LaIn (space group P4/mmm) by r²SCAN -> shear modulus 20.3 GPa, Young's modulus 53.2 GPa, Poisson ratio 0.31, density 6.87 g/cm³, hydrostatic bulk modulus 43.7 GPa, universal anisotropy index 6.0